DFT results

NbW3Se8 (space group Pmm2), neutral Nb-on-W antisite (site 1 of 3), 24-atom cell by rVV10 => density of electronic states g(E) within roughly 0.4 eV on either side of the Fermi level 0.391 states/eV per atom